Simulation summary

Ir on In's site in bixbyite In2O3 [Ia-3] (S6-symmetric In site, charge +1, 1 unpaired electron, no free-carrier scattering, 1e20 defects/cm³) was studied in r2SCAN + T-matrix and Boltzmann transport (remark: this method missed its lab check on dopants that give free carriers; the defect's scattering is probably a little low; leaves out scattering by the defect's spin or reorientation), where its κL at 200 K equals 21.1 W/mK, its κL at 400 K equals 9.28 W/mK and its κL at 600 K equals 6.19 W/mK.